DFT results

VCoNi2 (P4/mmm); r2SCAN (remark: doubtful: the cell and its end members may not have kept one structure); enthalpy of mixing ΔH<sub>mix</sub> from the Pm-3m end members VCo<sub>3</sub> and VNi<sub>3</sub>: -18.92 meV atom⁻¹